First-principles data

Zr3N4 in P21/m, #11 was studied in r2SCAN meta-GGA, where its density equals 6.17 g cm⁻³, its cohesion energy equals 6.92 eV/atom and its electronic DOS g(EF) equals 0.127 per eV per atom. As measured, Zr3N4 (phase not stated) has a density of 5.9 g/cm³.
ZnAl2GeN4 in I-42m, #121 was studied in r2SCAN meta-GGA, where its density equals 4.74 g cm⁻³, its formation energy with respect to competing phases equals 9 meV per atom and its cohesion energy equals 4.94 eV/atom.
Within r2SCAN meta-GGA, Li2CaRuSi in P4/nmm, #129 is found to have a density of 2.86 g cm⁻³, a formation energy with respect to competing phases of 41 meV per atom, a cohesion energy of 3.63 eV/atom and an electronic DOS g(EF) of 0.52 per eV per atom.
Cd3TeSe2 in Fdd2, #43 was studied in r2SCAN+rVV10, where its density equals 5.69 g cm⁻³, its formation energy with respect to competing phases equals 8 meV per atom and its cohesion energy equals 2.63 eV/atom.
BaZnIn6 in P4/mmm, #123 was studied in r2SCAN meta-GGA, where its density equals 6.69 g cm⁻³, its formation energy with respect to competing phases equals 7 meV per atom, its cohesion energy equals 2.56 eV/atom and its electronic DOS g(EF) equals 0.28 per eV per atom.
Ho2ScHfRe6Os2 in P3m1 was studied in DFT (PBEsol), where its density equals 16.45 g cm⁻³, its formation energy with respect to competing phases equals 27 meV per atom and its electronic DOS g(EF) equals 0.87 per eV per atom.
K3PdH3 in P42/mnm, #136 was studied in r2SCAN meta-GGA, where its density equals 2.54 g cm⁻³, its formation energy with respect to competing phases equals 12 meV per atom and its cohesion energy equals 2.25 eV/atom.
Within r2SCAN meta-GGA, Sc2InS4 in Fd-3m is found to have a density of 3.49 g cm⁻³, a formation energy with respect to competing phases of 59 meV per atom, a cohesion energy of 4.89 eV/atom and an electronic DOS g(EF) of 0.43 per eV per atom.
Ca2Bi2O7 in Imma was studied in r2SCAN meta-GGA, where its density equals 6.52 g cm⁻³, its formation energy with respect to competing phases equals -19 meV per atom and its cohesion energy equals 4.46 eV/atom.
Within DFT (PBEsol), Ir3Pt5P3 in I41md, #109 is found to have a density of 16.92 g cm⁻³, a formation energy with respect to competing phases of 28 meV per atom and an electronic DOS g(EF) of 0.43 per eV per atom.
Within r2SCAN meta-GGA, Zn5OS4 in P1, #1 is found to have a density of 4.31 g cm⁻³, a formation energy with respect to competing phases of 48 meV per atom and a cohesion energy of 3.27 eV/atom.
WSeS in R3m was studied in r2SCAN meta-GGA, where its density equals 8.03 g cm⁻³, its formation energy with respect to competing phases equals 9 meV per atom and its cohesion energy equals 5.23 eV/atom.
BaIr2Al9 in P6/mmm, #191 (treated as non-magnetic) was studied in r2SCAN meta-GGA, where its density equals 5.45 g cm⁻³, its cohesion energy equals 4.68 eV/atom and its electronic DOS g(EF) equals 0.125 per eV per atom.
MgCdZn2Be4Te8 in P-4, #81 was studied in r2SCAN meta-GGA, where its density equals 5.15 g cm⁻³, its formation energy with respect to competing phases equals 27 meV per atom and its cohesion energy equals 2.99 eV/atom.
Within r2SCAN meta-GGA, Pd2Pt2Cu5Au11 in P4/mmm, #123 is found to have a density of 16.49 g cm⁻³, a formation energy with respect to competing phases of 4 meV per atom, a cohesion energy of 3.90 eV/atom and an electronic DOS g(EF) of 0.34 per eV per atom.
CsTa3Ni4Sb2 in P4/nmm was studied in r2SCAN+rVV10, where its density equals 8.51 g cm⁻³, its formation energy with respect to competing phases equals 192 meV per atom, its cohesion energy equals 5.28 eV/atom and its electronic DOS g(EF) equals 0.76 per eV per atom.